First-principles data

crystal & functional & remark & d_min(adatom–Al) at the saddle point of the lowest-energy hopping path [Å] & transition-state height above the clean surface's topmost atom, for the lowest-barrier hop [Å] & absolute value of the Hirshfeld-projected spin moment on the adatom, easiest-hop TS [μB] \\
\hline
lone Nb ad-atom on Al(111) & r2SCAN+rVV10 & functionals disagree on its spin & 2.49 & 1.81 & 2.37 \\